Computed values

crystal  space group  case  functional  mean ε_trans [%]
InAg3  I4/mmm  uniaxial strain ∥ [001]: +0.8%  DFT-r2SCAN  -0.356